[DFT (PBEsol)] AgAlSnS4 in I-4, no. 82, (001) biaxial strain, ε_∥ = +1.6%, ε_⊥ = 0: E_strained − E_unstrained = 2.512 meV/atom, mean in-plane stress (negative in compression) = 1.052 GPa
[HLE16] MgCd3O4 in P-43m, no. 215, uniaxial [110] strain of +0.75%: calculated lowest direct bandgap = 2.183 eV
[DFT (PBEsol)] V4SiTe8 in F-43m (remark: without LO-TO splitting): highest optical phonon frequency at Γ = 324 1/cm
[r2SCAN meta-GGA] Rb2SrCd2S4 in C2/m, no. 12, (001) biaxial strain, ε_∥ = +2%, ε_⊥ = 0: mean nearest-neighbour distance = 2.800 Å, distance from rubidium to the closest atom in its first coordination shell = 3.529 Å, longest Rb–neighbour distance in the first coordination sphere = 4.352 Å